Compound	Case	Theory	Remark	Solute binding energy at the most stable site relative to a substitutional site in bulk Al3Sc, negative if bound [eV]
Cu substituting for Al at the Σ5 (210)[001] symmetric tilt grain boundary in L12 Al3Sc	one solute atom per 1.12 nm²	RPBE	not checked against measurements	-0.51